- 4H-carborundum [P63mc], Mg dopant on a Si site, 4H polytype, quasi-cubic (k) Si site, charge -2: PBEsol (partly with r²SCAN force constants) + T-matrix (remark: not checked against measurements; the defect's scattering is probably a little low; a charged defect's resonance can depend on the cell's size) lowest resonant phonon-scattering frequency, sharp or broad, from the scattering phase shifts 7.5 THz
- C (carbon) [Fd-3m], W substitutional, charge -1, 1 unpaired electron: r²SCAN + T-matrix (remark: not checked against measurements; leaves out scattering by the defect's spin or reorientation; rough, as its electronic state depends on the k-points; the force constants are rough) lowest resonant phonon-scattering frequency, sharp or broad, from the scattering phase shifts 4.0 THz